Simulation summary

| formula | space group | method | result |
|---|---|---|---|
| Be1 Na2 O2 | Ibam | HSE | theoretical smallest direct band-gap energy E<sub>g</sub>,dir 5.72 eV |
| In1 O3 Ru1 | C2/c | r²SCAN | magnetic moment per atom 0.0 μB/atom |